| formula | case | theory | remark | result |
|---|---|---|---|---|
| otherwise H-passivated 4H-SiC(000-1) | reaction NH3(g) → NH2* + H* (dissociative adsorption) at two neighbouring top atoms (bare C and bare C), in-plane supercell area 0.98 nm² | r2SCAN+rVV10 | this method missed its lab check on barriers; a spin crossing wasn't calculated | barrier height referenced to the adsorbed state 0.04 eV; ETS relative to separated reactants -0.94 eV; reverse barrier 1.96 eV |
| a-Si3N4 with an areal density of 4.3 per nm² for NH2 and 4.3 per nm² for NH | reaction N-H* + SiH3(nBu) → N-SiH2(nBu)* + H2 (SiH3(nBu) = butylsilane), in-plane cell area 1.16 nm² | ωB97M-V//r2SCAN+rVV10 | r2SCAN+rVV10 missed its lab check on barriers; its edge-sharing tetrahedra may be unusually reactive; one patch of a glass that a learned potential made; the slab has a lower form | surface reaction barrier starting from the adsorbed state 1.72 eV; ETS relative to the separated reactants 0.95 eV |